DFT results

[DFT-PBEsol] TaNi14Ga [P4/mmm], Pd_Ni center (site 1 of 5), 1/28 substitution: DOS within ~0.4 eV of EF = 1.366 states/eV per atom, spin polarization near the Fermi level = -32.69 %, total spin moment ms of the cell = 8.149 μ_B, maximum spin magnetic moment on a single atom = 0.644 μ_B
[rSCAN] NaCl-type indium(III) phosphide, Ir_In center, 25% Ir doping: DOS within ~0.4 eV of EF = 0.349 states/eV per atom
[M11-L] cupric sulfide (CuS) [F-43m]: DOS within ~0.4 eV of EF = 0.765 states/eV per atom
[DFT-HSE06] Sc4SiAsS2 [P2/m], P_As center, 1/4 substitution: DOS within ~0.4 eV of EF = 0.218 states/eV per atom
[DFT-HSE06] Ti4SiC2S [P-6m2], B_C center, 1/8 substitution: DOS within ~0.4 eV of EF = 0.264 states/eV per atom
[LDA (VWN)] Cu3Au-type TiIr3, In_Ti center, 1/8 substitution: DOS within ~0.4 eV of EF = 0.777 states/eV per atom
[DFT-PBEsol] LaB7C [P-6m2]: DOS within ~0.4 eV of EF = 0.382 states/eV per atom, Γ-point frequency of the computational cell's topmost phonon branch = 1112 cm⁻¹
[optB86b-vdW] Ta6VMo5C2N6 [Cm], far configuration: DOS within ~0.4 eV of EF = 0.445 states/eV per atom